First-principles data

formula	case	functional	remark	result
TiN (100), bare	reaction [C4H10O3P]* + Mo(CO)6 → [C4H10O3P]Mo(CO)5* + CO at a full inhibitor layer of butylphosphonic acid (bound by BuPO3H2 → PC4H10O3* + ½ H2; 5.6 per nm²), less one molecule per cell,, 1.78 nm² supercell, gas pressure 10 Pa	transition-state theory on optB88-vdW//r2SCAN+rVV10	not checked against measurements; from a constrained structure, not a true saddle; its electronic state is in doubt; the final products' energy is unknown; with estimated vibrations	log10 of the site-normalized net reaction rate in s⁻¹ at 150 °C, with competing channels neglected -40.1; log10 of the site-normalized net reaction rate in s⁻¹ at 250 °C, with competing channels neglected -32.8; log10 of the site-normalized net reaction rate in s⁻¹ at 350 °C, with competing channels neglected -27.8
amorphous HfO2 film surface with an areal OH density of 6.7/nm²	Ge2H6 adsorbed, 1.19 nm² supercell, gas pressure 10 Pa	transition-state theory on HSE06-D3(BJ)//r2SCAN+rVV10	not checked against measurements; one patch of a glass that a learned potential made	log₁₀ of the equilibrium fractional surface coverage of the undissociated molecule at 250 °C, reactions excluded -4.3
bare amorphous Al2O3 surface	reaction RuCp2 → Ru(C5H5)* + C5H5* (RuCp2 = bis(cyclopentadienyl)ruthenium), 1.11 nm² supercell	HSE06-D3(BJ)//r2SCAN+rVV10	r2SCAN+rVV10 missed its lab check on barriers; a lower path may exist; includes a rearrangement of the surface; one patch of a glass that a learned potential made	activation barrier relative to the adsorbed state 2.66 eV
W(110) (clean surface)	reaction MoCp2H2 → MoH(C5H5)2* + H* (MoCp2H2 = bis(cyclopentadienyl)dihydridomolybdenum) at a full inhibitor layer of aniline (bound by aniline → C6H6N* + ½ H2; 2.7 per nm²), less one molecule per cell,, 1.48 nm² supercell, gas pressure 10 Pa	transition-state theory on optB88-vdW//r2SCAN+rVV10	not checked against measurements; from a constrained structure, not a true saddle; other bonds change too; with estimated vibrations	log k_b (base 10, backward reaction, s⁻¹) at 250 °C 9.3
bare Cu(111)	reaction C4H7O2* + H2O → nPrCOOH + OH* at a full inhibitor layer of butanoic acid (bound by nPrCOOH → C4H7O2* + ½ H2; 6.1 per nm²), 1.48 nm² cell	rev-vdW-DF2//r2SCAN+rVV10	r2SCAN+rVV10 missed its lab check on layers' densities and losses; a higher saddle may lie on the way; a lower path may exist; includes a rearrangement of the surface	activation barrier relative to the adsorbed state 1.15 eV
amorphous Si3N4 surface with 4.3 NH2 nm⁻² and 4.3 NH nm⁻²	reaction Ir(MeCp)(chd) → Ir(MeCp)* + chd (Ir(MeCp)(chd) = (1,3-cyclohexadiene)(methylcyclopentadienyl)iridium), 1.16 nm² supercell, gas pressure 10 Pa	transition-state theory on r2SCAN+rVV10	this method missed its lab check on sticking probabilities; a higher saddle may lie on the way; a lower path may exist; its edge-sharing tetrahedra may be unusually reactive; one patch of a glass that a learned potential made; the saddle covers only part of the step; the slab has a lower form; with estimated vibrations	log10 of the attempt frequency for reaction from the adsorbed state in s⁻¹ at 250 °C 12.0; log10 of the surface reaction rate constant relative to the adsorbed state, k in s⁻¹, T = 250 °C -18.0
amorphous SiO2 film surface with an areal OH density of 4.1/nm²	reaction O-H* + Ru(EtCp)2 → O-Ru(EtCp)* + EtCpH (Ru(EtCp)2 = bis(ethylcyclopentadienyl)ruthenium) at a full inhibitor layer of phenol (bound by phenol + OH* → C6H5O* + H2O; 4.1 per nm²), less one molecule per cell,, 1.45 nm² supercell	optB88-vdW//r2SCAN+rVV10	not checked against measurements; from a constrained structure, not a true saddle; one patch of a glass that a learned potential made; the slab has a lower form	ΔE_TS (vs. separated reactants) 4.86 eV; activation barrier relative to the adsorbed state 6.00 eV
Ru(0001) (clean surface)	RuO4 adsorbed on a full inhibitor layer of diethyl sulfide (bound by Et2S → C2H5S* + C2H5*; 2.5 per nm²), 1.57 nm² supercell	transition-state theory on r2SCAN+rVV10	not checked against measurements; the adsorbed precursor has a lower state, perhaps behind a barrier; the inhibitors move aside, over an unknown barrier; with estimated vibrations	log10 of the prefactor of molecular desorption in s⁻¹ at 250 °C 17.7
m-ZrO2(-111) hydroxylated with 4.5 bridging OH nm⁻²	reaction O-H* + MoCl5 → O-MoCl4* + HCl at a full inhibitor layer of butanal (bound by butanal + H* → C4H9O*; 3.0 per nm²), less one molecule per cell,, 1.33 nm² supercell, gas pressure 10 Pa	transition-state theory on r2SCAN+rVV10	not checked against measurements; with estimated vibrations	log10 of the site-normalized net reaction rate in s⁻¹ at 250 °C, with competing channels neglected 4.1; log10 of the site-normalized net reaction rate in s⁻¹ at 400 °C, with competing channels neglected 4.1; log10 of the site-normalized net reaction rate in s⁻¹ at 550 °C, with competing channels neglected 4.0